Simulation summary

Within r²SCAN+rVV10, a surface Si atom (bonded to 3 Si, and to Hf of the adsorbate; 1.1 Å below the adsorbate-free surface's top heavy atom) beside reacted HfCl4 (split into Cl3Hf (on Si) and Cl (on Si)) on bare Si(111), with adatoms and rest atoms (2×2) (θ = 0.65 nm⁻²) (remark: the real surface's full reconstruction is left out; other products may be lower) is found to have a Si-Si bond length (min) of 2.40 Å, a longest Si-Si bond distance of 2.41 Å and a r(Si_surf–Hf_ads) of 2.83 Å.